{"formula": "the reaction SiCl2CH3* → SiClCH3* + Cl* on Ni-terminated δ-Ni2Si(100) (axes b < a < c)", "xc": "optB88-vdW//rev-vdW-DF2", "remark": "the same calculation in rev-vdW-DF2 missed its lab check", "activation energy from the adsorbed reactant [eV]": 0.25}